Simulation summary

r2SCAN meta-GGA predicts that NaGeO(PO4) (Pna21) has a net spin moment of 0.00 μB per atom.